Simulation summary

When an F atom (bonded to Hf) of intact adsorbed HfF4 on OH-terminated 4H-SiC(0001) (one OH per surface Si atom) (at a coverage of 1.02/nm²) is calculated with r2SCAN+rVV10 (remark: an idealized termination), the F-Hf bond distance is 1.89 Å and the height above the topmost non-hydrogen atom of the adsorbate-free surface is 3.6 Å.
We ran r2SCAN+rVV10 on a surface F atom (bonded to Hf; 0.5 Å below the adsorbate-free surface's top heavy atom) beside intact adsorbed EtOH on fluorinated (-111) facet of m-HfO2 (θ_F = 18.3 nm⁻²) (at a coverage of 0.76/nm²) (remark: the surface is metastable, as it has a lower form; a bond of the surface opens) and found that its F-Hf bond distance is 1.91 Å.
When an F atom (bonded to Hf, and to Si of the surface) of intact adsorbed HfF4 on dehydrated amorphous SiO2 surface exposing strained silicon atoms and bearing 1.4 free OH groups per square nanometer (at a coverage of 0.69/nm²) is calculated with r2SCAN+rVV10 (remark: one small patch, and a learned potential made the glass; the surface is metastable, as it has a lower form; partly dissociated, with a bond stretched by over 18%; at best metastable, as a reacted form is lower), the F-Hf bond distance is 2.33 Å, the F(adsorbate)-Si(surface) bond distance is 1.67 Å and the height above the topmost non-hydrogen atom of the adsorbate-free surface is -0.1 Å.
When an F atom (bonded to Hf) of intact adsorbed HfF4 on TiN(111) with a mixed O/OH termination (O:OH = 2:1) filling all sites of the next N layer (at a coverage of 1.08/nm²) is calculated with r2SCAN+rVV10 (remark: an idealized termination), the F-Hf bond distance is 1.90 Å and the height above the topmost non-hydrogen atom of the adsorbate-free surface is 4.2 Å.